Q: What does DFT-HSE06 give for NaRbSiF$_{6}$ (space group P4$_{2}$/mmc)?
A: The calculated least direct gap is 9.57 eV.